Calculated properties

Formula	Space group	Functional	net magnetic moment μ [μ_B/atom]
trigonal Br$_{6}$Cs$_{2}$HfTi	P$\bar{3}$m1	PBEsol	0.2
TiReS2Se2	P-6m2	LAK	0.2